1. Nb5 Ta4 (I4/mmm): SOGGA DOS within ~0.2 eV of E_F 1.430 states/eV per atom
2. La3P2S (P-3m1), (11-20) surface, 6.3 Å film: TM (remark: doubtful: it includes the strain energy of another functional's geometry) γ_surf 1.39 J/m²
3. Ca1 Ir1 O6 Sr3 (R-3c), S substitutional on O (S_O), sublattice concentration 1/24: r²SCAN cell length a 9.830 Å, unit cell dimension c 11.56 Å, d_avg (doped site to nearest atom) 2.315 Å, lattice volume change on a per-atom basis 2.853 %
4. Au1 Fe1 Pt2 (P4/mmm), (110) surface plane, t_film = 5.9 Å: PET-OMat-S (machine-learned potential) γ_surf 1.70 J/m²